Q: What does GGA-PBEsol give for Al6NP4As (space group P3m1, no. 156)?
A: The elastic Debye temperature is 461.7 K.